orthorhombic Ba2PtSr (Pnna, orthorhombic), (011) facet, half a layer of Sr termination above Ba by r²SCAN -> work function φ 2.4 eV
La3ZnN (R-3c), (10-11) surface, ending in half a plane of N over La by r²SCAN+rVV10 -> work function φ 3.0 eV
UPt4Au (F-43m), (100) surface, ending in half a plane of U over 2 Pt by r²SCAN -> work function φ 4.0 eV
tetragonal Ni2P2Sc (I4/mmm, tetragonal), (001) facet, half a layer of Sc termination above P by r²SCAN -> work function φ 3.3 eV